Task: estimate the BEEF-vdW result for Ca2Cs2PAs (I-4m2) (remark: doubtful: it includes the strain energy of another functional's geometry).
Answer: energy per atom referenced to the P4mm atomic arrangement -0.744 meV atom⁻¹

Q: What does PBEsol give for Na2KCsTe2 (P21/m)?
A: The energy per atom referenced to the P4mm atomic arrangement is -3.322 meV atom⁻¹.